DFT results

formula, symmetry, theory, width of the photon-energy interval showing hyperbolic behaviour [eV], C*ab, CIELAB L*, color coordinate a*, b* (yellowness/blueness), lowest plasma energy ħω_p over all polarisations [eV]
YAl2, P6_3/mmc, r2SCAN meta-GGA, 0.00, 1, 80, 1, 0.00, 3.74
Tl2InTe2Se2, P-4m2, r²SCAN+rVV10, 1.28, 14, 64, -1, 14, 0.07